First-principles data

Formula  Symmetry  Functional  Result
monoclinic NbMoCr3C2  Cm  r2SCAN meta-GGA  cell length a 8.532 Å; lattice parameter b 2.921 Å; cell parameter along the c axis 6.636 Å; theoretical density 8.163 g/cm^3; ⟨d_NN⟩ 2.126 Å; lattice parameter β (conventional cell) 114.8 °
orthorhombic Al3N2P  Cmc21  HSE12s  computed direct gap E_g,dir 3.529 eV